DFT results

r2SCAN gives the substitutional-interstitial V-N pair (V on the Cu site) in copper (Cu) [Fm3̄m, no. 225] (supercell of 108 sites, pair distance 3.04 Å, 3 shared host neighbours, N with 6 neighbouring Cu) (remark: not checked against measurements; may not be converged with the k-mesh) a binding energy of the complex (positive if association is favoured) of -0.027 eV. PBEsol on rescaled r2SCAN geometries gives the Ti-Cl pair (Ti on Mo's site and Cl on Mo's site) in Mo [Im-3m] (108-site supercell) (remark: the same calculation in r2SCAN missed its lab check on indium's pairs in Cu and Ag) a binding energy (most stable structure identified, positive for attraction and negative for repulsion) of 0.166 eV. HSE06+rVV10 on r2SCAN+rVV10 geometries predicts that one Hf atom on free-standing pristine monolayer 1T-SnS2 (remark: the same calculation in r2SCAN+rVV10 missed its lab check; may not be converged; a lower state that displaces an atom of the sheet isn't counted) has an E_b at the lowest-energy site, relative to the free atom (positive = bound) of 6.35 eV. r2SCAN predicts that the defect pair of aluminum and off-center chlorine, each replacing one ruthenium atom, in hexagonal Ru [P6_3/mmc] (supercell, N_sites = 96) (remark: this method missed its lab check on indium's pairs in Cu and Ag; may include binding to the vacancy beside Cl; the interaction reaches far, so further shells and periodic images may matter) has a binding energy (most stable structure identified, positive for attraction and negative for repulsion) of 0.226 eV. rev-vdW-DF2 on r2SCAN+rVV10 geometries predicts that one Hf atom on free-standing monolayer 1T-TiS2 with two S vacancies, one in each face and as close as they can be (remark: the same calculation in r2SCAN+rVV10 missed its lab check; the empty opening is metastable; at its deepest site the atom has taken the place of one Ti, which it pushed off; a lower state that displaces an atom of the sheet isn't counted) has an E_b at the lowest-energy site, relative to the free atom (positive = bound) of 7.15 eV and an energy at the most stable site relative to an adatom on the pristine sheet of -0.48 eV. PBEsol on rescaled r2SCAN geometries predicts that the substitutional-interstitial Ru-O pair (Ru on the Co site) in cobalt metal (Co) [Fm3̄m, no. 225] (108-site supercell, 3.07 Å separation, 3 shared host neighbours, O coordinated by 6 Co, parallel moments) (remark: not checked against measurements) has a binding energy of the complex (positive if association is favoured) of -0.045 eV. PBEsol on rescaled r2SCAN geometries gives the substitutional-interstitial Cu-C pair (Cu on the Ru site) in ruthenium monoaluminide (RuAl) [Pm3̄m, no. 221] (CsCl-type structure, 108-site supercell, separation 2.25 Å, 4 shared host neighbours, C with 2 Al and 3 Ru neighbours) (remark: not checked against measurements) a binding energy of the complex (positive if association is favoured) of -0.396 eV. r2SCAN+rVV10 predicts that lone magnesium atom on a free-standing one-layer 1T-SnS₂ membrane with two S vacancies, one in each face and as near each other as possible (remark: this method missed its lab check; a lower state that displaces an atom of the sheet isn't counted) has an E_b at the lowest-energy site, relative to the free atom (positive = bound) of 2.48 eV, an energy at the most stable site relative to bulk Mg of -0.67 eV and an energy at the most stable site relative to an adatom on the pristine sheet of -0.14 eV.